First-principles data

When triclinic TiTa$_5$C$_3$N (P1, #1) is calculated with r2SCAN, intrinsic part, bands filled at 300 K, the spin Hall conductivity in r2SCAN is -508 ħ/e S/cm and the spin Hall conductivity in r2SCAN with the spin along its own flow is 426 ħ/e S/cm.

We ran r2SCAN meta-GGA on rhombohedral WAl$_2$C$_2$O (R3m, #160) and found that its energy of formation is -0.53 eV per atom.

We ran DFT-LDA on the (101) surface of Mg5In2Ga (I4/mcm) and found that its work function is 3.97 eV.

When Na4Cu2TiGeO8 (P-1) is calculated with r2SCAN+U, the bulk modulus is 116 GPa.